Computed values

WNbNaO6 (space group #113) / r²SCAN / formation energy: -2.58 eV/atom
Sc3GeN (space group #221) / HSE06 / formation energy: -1.24 eV/atom
K2Mg2SbBi (space group #99) / HSE06 / formation energy: -0.63 eV/atom
SnTa2ZrSe8 (space group #10) / r2SCAN+rVV10 / formation energy: -0.94 eV/atom
Zn2CdBe4STe6 (space group Cm) / PBEsol / formation energy: -0.40 eV/atom
Sc4Rh8Zn2InGa (space group I4/mmm) / PBEsol / formation energy: -0.84 eV/atom
Sn3WS2Se6 (space group #156) / HSE06 (remark: doubtful: it includes the strain energy of another functional's geometry) / formation energy: -0.29 eV/atom
Ag8Au (space group #139) / rMS-RPBEl (remark: doubtful: it includes the strain energy of another functional's geometry) / formation energy: -0.02 eV/atom
Co4HfGe6 (space group #121) / HSE06 (remark: doubtful: it includes the strain energy of another functional's geometry) / formation energy: -0.10 eV/atom
Ge3Cl2Br4 (space group #164) / LDA / formation energy: -0.95 eV/atom
CaAgBi (space group P63/mmc) / SevenNet-0 (machine-learned potential) (remark: doubtful: it relaxed to a cell whose proportions differ from the given one's by over 8%) / formation energy: -0.54 eV/atom
ordered GaTe0.5S0.5 (space group #156), ordered P3m1 structure with 17% unlike-atom pairs / LDA (remark: doubtful: it includes the strain energy of another functional's geometry) / formation energy: -0.44 eV/atom